formula	symmetry	case	theory	remark	isotropic ¹⁷⁷Hf hyperfine coupling a [MHz]	axial ¹⁷⁷Hf hyperfine coupling b (A∥ = a + 2b) [MHz]
m-HfO₂	-	Nb dopant on a Hf site, charge 0, spin 1/2, about C1 symmetry, nucleus: Hf with 7 O at 2.05 to 2.24 Å, 3.4 Å from the atom with the most spin	HSE06	hardly checked against measurements for such a metal; the isotropic part lacks core polarization	6.30	0.51
ordered Hf₀.₅Zr₀.₅O₂	Pc, monoclinic	Ti dopant on a Hf site neighboring a La dopant on a Hf site, polar orthorhombic phase, Hf and Zr in alternate (001) planes, charge 0, spin 1/2, about C1 symmetry, nucleus: Hf with 7 O at 2.09 to 2.19 Å, 2.13 Å from the atom with the most spin	r²SCAN on HSE06 geometries	hardly checked against measurements for such a metal; a lower, rearranged state exists; the isotropic part lacks core polarization	-17.7	-0.48